Calculated properties

When Nb on Hf's site next to interstitial O in monoclinic HfO2 (space group P21/c) is calculated with DFT-HSE06, the total magnetic moment in charge state +2 is 1 Bohr magnetons, the total magnetic moment in charge state -1 is 0 Bohr magnetons and the total magnetic moment in charge state -2 is 1 Bohr magnetons.